{"compound": "free-standing (101) slab of tetragonal (P42/nmc) HfO2 with 5 cation layers", "system": "hkl for a 3.6 × 3.6 × 5.2 Å cell, surface substitution of 1 × (2 N for 3 O) per 45 Å² cell per side", "method": "r2SCAN+rVV10", "remark": "not checked against measurements; it may have no barrier to the lower form; only metastable", "surface stress along the cell's 7.13 Å edge (positive if tensile) [N/m]": 7.43, "surface stress perpendicular to the cell's 7.13 Å edge (positive if tensile) [N/m]": 2.13, "magnitude of the shear surface stress along the cell's 7.13 Å edge [N/m]": 0.53}